- CoNiRuW (Pmmm), +1% equibiaxial strain in (001): PET-OMat-S (machine-learned potential) (remark: without LO-TO splitting) top zone-centre optical mode 244 cm-1